Calculated properties

| Formula | Case | Functional | Remark | Result |
|---|---|---|---|---|
| slab of Si(110) whose top-layer atoms are each capped with one H | etch step (*Si)(*SiH)2SiBr + Br2(g) → (*Si)(*SiH)SiBr2 + *SiHBr (Br2 breaking the Si-Si chain bond), simulation cell of 1.25 nm² | r2SCAN+rVV10 | a ligand bridges two atoms, which the equation doesn't show; other bonds change too | ΔE_ZPE for forming the product from the separated reactants 0.02 eV |
| clean Cu2O(111) surface | etch step Cl2(g) → 2 Cl (each on 1 Cu), with the surface's Cu-Cu formed, and Cu-Cu and Cu-Cu parted (Cl2 breaking its Cl-Cl bond), simulation cell of 1.24 nm² | r2SCAN+rVV10 | the surface is metastable, as it has a lower form | ΔE_ZPE for forming the product from the separated reactants 0.03 eV |
| hydroxylated hexagonal La2O3(0001) at a coverage of 10.0 OH per nm² | reaction OH* + H2O2 → OOH* + H2O (surface group's replacement), A = 1.20 nm² per surface cell | r2SCAN+rVV10 | the product isn't quite the equation's | ZPE correction to the reaction energy, separated reactants → separated products -0.05 eV |
| bare Pt(111) | reaction InMe3 → InMe2* + Me* (dissociative adsorption), 1.07 nm² cell | r2SCAN+rVV10 | its electronic state is in doubt | difference in zero-point energy between the product and the separated reactants (product minus reactants) 0.05 eV |
| wurtzite-phase ZnO(0001) after fluorination, with 5.6 bridging F per nm² | etch step *ZnF + HCl(g) → *ZnF-Cl + H (on 1 F), where Cl is shared with Zn (HCl splitting its H-Cl bond), initial-state d(Zn–O) = 1.93, 1.93, 1.94 Å, d(Zn–F) = 2.07 Å, 1.08 nm² surface cell | r2SCAN+rVV10 | the polar slab has an unscreened field | ΔE_ZPE for forming the product from the separated reactants 0.12 eV |
| bare TiN(100) | reaction ZnEt* → Zn* + Et* (further dissociation; following ZnEt2 → ZnEt* + Et*; the grafted Zn is bonded to one N of the surface), 1.16 nm² cell | r2SCAN+rVV10 | its electronic state is in doubt; the initial surface has a lower form | ZPE correction to the reaction energy -0.07 eV |
| Si(001) surface with a 2×1 surface unit cell and H termination | reaction Si(SiH3)4(g) + H* → Si(SiH3)3* + SiH4(g) (exchange with a surface group; the two bonds swap partners) at a surface Ge atom next to Ge, A = 2.36 nm² per surface cell | r2SCAN+rVV10 | - | ZPE correction to the reaction energy, separated reactants → separated products -0.03 eV |
| amorphous Si3N4 surface terminated with 4.3 NH2 and 4.3 NH per nm² | etch step (*N)2(*NH)Si(OH) + H2O(g) → (*N)(*NH)Si(OH)2 + *NH (H2O breaking the Si-N back bond (to *N), with a neighbouring group of the surface as the proton's relay), cleavage of the 1.86 Å bond of the Si initially coordinated by O at 1.64 Å and N at 1.71, 1.79 and 1.86 Å, cell area 1.16 nm² | r2SCAN+rVV10 | its edge-sharing tetrahedra may be unusually reactive; one patch of a glass that a learned potential made; one site of one small amorphous model; the surface is metastable, as it has a lower form | ΔE_ZPE for forming the product from the separated reactants 0.13 eV |
| OH-functionalized amorphous SiO2 at 4.1 OH/nm² | etch step (*O)3SiF + HCl(g) + NH3(g) → (*O)2SiClF + *OH + NH3(g) (HCl breaking the Si-O back bond, with NH3 as the proton's relay), cleavage of the 1.63 Å bond of the Si initially coordinated by F at 1.58 Å and O at 1.60, 1.61 and 1.63 Å, cell area 1.45 nm² | r2SCAN+rVV10 | one patch of a glass that a learned potential made; one site of one small amorphous model; the reference surface relaxed to a lower form; the surface is metastable, as it has a lower form | ZPE correction to the reaction energy (separated reactants → separated products) 0.09 eV |
| slab of Ge(110) whose top-layer atoms are each capped with one H | etch step (*Ge)(*GeH)2GeH + Br(g) → (*Ge)(*GeH)2Ge• + HBr(g) (Br• taking H), simulation cell of 1.36 nm² | r2SCAN+rVV10 | other bonds change too; without the halogen atom's spin-orbit coupling | ZPE correction to the reaction energy (separated reactants → separated products) -0.04 eV |
| otherwise adsorbate-free AlN(10-10) surface | reaction NH2* + H* → NH* + H2(g) (elimination from an adsorbed fragment; the group's H leaves with the other site's H) at two bonded surface atoms (Al-NH2 and N-H), A = 1.23 nm² per surface cell | r2SCAN+rVV10 | other bonds change too; the initial surface has a lower form; the path's product lies well above the lowest; the surface rearranged as it relaxed | change in zero-point energy on reaction to the separated products -0.28 eV |
| α-Al2O3(0001), hydroxylated with 5.1 nm⁻² terminal OH and 5.1 nm⁻² bridging OH | reaction O-H* + ZrCp(NMe2)3 → O-Zr(C5H5)(NMe2)2* + HNMe2 (first ligand exchange), A = 1.37 nm² per surface cell | r2SCAN+rVV10 | other bonds change too | ZPE correction to the reaction energy, separated reactants → separated products 0.03 eV |